DFT results

r2SCAN predicts that a (001)-oriented tetragonal HfCuGe₂ surface in P4/nmm, no. 129 (remark: on the Hf side of (001), with the saddle 0.33 eV below the gas) has a r²SCAN barrier height E_b for dissociative chemisorption of gaseous H₂O of 0.00 eV. r2SCAN gives a (100)-oriented monoclinic FeCoSi₂ surface in P2₁, no. 4 (remark: on (100), O next to Si, H to Fe) a r²SCAN barrier height E_b for dissociative chemisorption of gaseous H₂O of 0.19 eV, a r2SCAN H₂O* dissociation barrier of 0.84 eV and a TS energy for H₂O bond scission calculated with the r2SCAN meta-GGA of 0.19 eV. r2SCAN gives a (211)-oriented tetragonal Hf₄NiSi surface in P4/mcc, no. 124 (remark: on (211), with the saddle 1.07 eV below the gas) a r²SCAN barrier height E_b for dissociative chemisorption of gaseous H₂O of 0.00 eV. r2SCAN predicts that the (111) surface of Fe3Ni12Ge in Im-3m (remark: on (111), O next to Fe, H to Fe and Ni) has a r²SCAN barrier height E_b for dissociative chemisorption of gaseous H₂O of 0.29 eV, a r2SCAN H₂O* dissociation barrier of 0.82 eV and a TS energy for H₂O bond scission calculated with the r2SCAN meta-GGA of 0.295 eV. r2SCAN predicts that a (113̄)-oriented monoclinic HfNi₃Si₂ surface in C2/m, no. 12 (remark: on (11−3), with the saddle 0.70 eV below the gas) has a r²SCAN barrier height E_b for dissociative chemisorption of gaseous H₂O of 0.00 eV. r2SCAN predicts that a (131)-oriented monoclinic Ti₄Ta₂C₅ surface in C2/m, no. 12 (remark: on (131), with the saddle 0.36 eV below the gas) has a r²SCAN barrier height E_b for dissociative chemisorption of gaseous H₂O of 0.00 eV. r2SCAN gives a (101̄0)-oriented hexagonal LaRu₃B₂ surface in P6/mmm, no. 191 (remark: on (10−10), with the saddle 0.50 eV below the gas) a r²SCAN barrier height E_b for dissociative chemisorption of gaseous H₂O of 0.00 eV. r2SCAN gives a (0001)-oriented hexagonal Hf₃GaC₂ surface in P6₃/mmc, no. 194 (remark: on the Hf side of (0001), with the saddle 0.65 eV below the gas) a r²SCAN barrier height E_b for dissociative chemisorption of gaseous H₂O of 0.00 eV. r2SCAN gives a (101̄4)-oriented rhombohedral LaNi₂Si surface in R3̄m, no. 166 (remark: on (10−14), with the saddle 0.73 eV below the gas) a r²SCAN barrier height E_b for dissociative chemisorption of gaseous H₂O of 0.00 eV. r2SCAN predicts that a (110)-oriented G-phase Nb₆Co₁₆Ge₇ surface (remark: on the Co side of (110), with the saddle 0.63 eV below the gas) has a r²SCAN barrier height E_b for dissociative chemisorption of gaseous H₂O of 0.00 eV. r2SCAN gives a (110)-oriented A15 Nb₃Sn surface (remark: on the first side of (110), with the saddle 0.89 eV below the gas) a r²SCAN barrier height E_b for dissociative chemisorption of gaseous H₂O of 0.00 eV. r2SCAN predicts that a (001)-oriented monoclinic Ti₃W surface in P2₁/m, no. 11 (remark: on (001), with the saddle 0.62 eV below the gas) has a r²SCAN barrier height E_b for dissociative chemisorption of gaseous H₂O of 0.00 eV. r2SCAN predicts that a (0001)-oriented hexagonal FeGe surface (remark: on the Fe3Ge side of (0001), next to Fe) has a r²SCAN barrier height E_b for dissociative chemisorption of gaseous H₂O of 0.71 eV, a r2SCAN H₂O* dissociation barrier of 0.88 eV, a TS energy for H₂O bond scission calculated with the r2SCAN meta-GGA of 0.705 eV and a r2SCAN dissociative adsorption energy of H₂O (adjacent fragments) of -0.83 eV. r2SCAN gives the (10-10) surface of Nb2Fe3Co in P63/mmc (remark: on (10−10), with the saddle 0.51 eV below the gas) a r²SCAN barrier height E_b for dissociative chemisorption of gaseous H₂O of 0.00 eV. r2SCAN predicts that the (112) surface of Rh2VSn in I4/mmm (remark: on (112), with the saddle 0.21 eV below the gas) has a r²SCAN barrier height E_b for dissociative chemisorption of gaseous H₂O of 0.00 eV. r2SCAN gives a (010)-oriented orthorhombic LaGe₂ surface in Cmmm, no. 65 (remark: on (010), with the saddle 0.46 eV below the gas) a r²SCAN barrier height E_b for dissociative chemisorption of gaseous H₂O of 0.00 eV. r2SCAN predicts that a (110)-oriented cubic Ta₃Re surface in Fm3̄m, no. 225 (remark: on (110), with the saddle 0.54 eV below the gas) has a r²SCAN barrier height E_b for dissociative chemisorption of gaseous H₂O of 0.00 eV. r2SCAN predicts that the (110) surface of ScZrN2 in P4/mmm (remark: on (110), with the saddle 0.52 eV below the gas) has a r²SCAN barrier height E_b for dissociative chemisorption of gaseous H₂O of 0.00 eV. r2SCAN gives a (110)-oriented cubic TiTaRu₂ surface in Fm3̄m, no. 225 (remark: on (110), with the saddle 0.67 eV below the gas) a r²SCAN barrier height E_b for dissociative chemisorption of gaseous H₂O of 0.00 eV. r2SCAN gives a (210)-oriented orthorhombic Ca₂In surface in Pnma, no. 62 (remark: on (210), with the saddle 1.06 eV below the gas) a r²SCAN barrier height E_b for dissociative chemisorption of gaseous H₂O of 0.00 eV. r2SCAN predicts that the (111) surface of Zr4Pd2N in Fd-3m (remark: on the Zr3N side of (111), with the saddle 0.97 eV below the gas) has a r²SCAN barrier height E_b for dissociative chemisorption of gaseous H₂O of 0.00 eV. r2SCAN predicts that a (100)-oriented orthorhombic TiIrGe surface in Pnma, no. 62 (remark: on (100), with the saddle 0.60 eV below the gas) has a r²SCAN barrier height E_b for dissociative chemisorption of gaseous H₂O of 0.00 eV. r2SCAN predicts that a (010)-oriented monoclinic Fe₂Co₁₃ surface in C2/m, no. 12 (remark: on (010), nearest to Co and Fe) has a r²SCAN barrier height E_b for dissociative chemisorption of gaseous H₂O of 0.20 eV, a r2SCAN H₂O* dissociation barrier of 0.78 eV, a TS energy for H₂O bond scission calculated with the r2SCAN meta-GGA of 0.2 eV and a r2SCAN dissociative adsorption energy of H₂O (adjacent fragments) of -1.14 eV. r2SCAN predicts that the (110) surface of RhInSb in F-43m (remark: on (110), O next to In, H to Rh) has a r²SCAN barrier height E_b for dissociative chemisorption of gaseous H₂O of 0.51 eV, a r2SCAN H₂O* dissociation barrier of 0.89 eV and a TS energy for H₂O bond scission calculated with the r2SCAN meta-GGA of 0.512 eV. r2SCAN predicts that a (101̄0)-oriented hexagonal HgTi₃N₂ surface in P6₃/mmc, no. 194 (remark: on (10−10), with the saddle 0.62 eV below the gas) has a r²SCAN barrier height E_b for dissociative chemisorption of gaseous H₂O of 0.00 eV. r2SCAN gives a (111)-oriented cubic MgPdIn surface in F4̄3m, no. 216 (remark: on the Mg side of (111), with the saddle 0.14 eV below the gas) a r²SCAN barrier height E_b for dissociative chemisorption of gaseous H₂O of 0.00 eV. r2SCAN predicts that the (110) surface of Ru2TiSi in Fm-3m (remark: on (110), with the saddle 0.53 eV below the gas) has a r²SCAN barrier height E_b for dissociative chemisorption of gaseous H₂O of 0.00 eV. r2SCAN predicts that a (011)-oriented orthorhombic Ca₃Au₄Ga₄ surface in Immm, no. 71 (remark: on (011), with the saddle 0.50 eV below the gas) has a r²SCAN barrier height E_b for dissociative chemisorption of gaseous H₂O of 0.00 eV. r2SCAN gives the (0001) surface of Ti5Al2C3 in R-3m (remark: on the Al side of (0001), with the saddle 0.10 eV below the gas) a r²SCAN barrier height E_b for dissociative chemisorption of gaseous H₂O of 0.00 eV. r2SCAN predicts that a (100)-oriented tetragonal YFe₄Al₈ surface in I4/mmm, no. 139 (remark: on the YAl4 side of (100)) has a r²SCAN barrier height E_b for dissociative chemisorption of gaseous H₂O of 0.00 eV.